## amorphous InGaZnO4, Zn atom (neighbours O at 1.89, 1.94 and 2.08 Å; H at 1.66 Å; nearest metal Zn at 2.98 Å; 1.66 Å from the defect) at an O vacancy holding one H (charge -1; as H on metal; the missing O was bonded to 1 In and 3 Zn; nearest metals Zn at 1.7 Å, Zn at 1.9 Å, Zn at 2.6 Å, In at 3.1 Å and Ga at 3.3 Å)
HSE06 ΔSCF on r2SCAN geometries results
remark: not checked against measurements; a learned potential made the glass; metals trap two of the electrons, and in HSE06 such forms are almost never as stable as charge +1; without the cell's charged background, about 0.2 eV higher per unit of positive charge
core-level Zn 2p binding-energy shift (relative to its element's mean in the defect-free film): 0.00 eV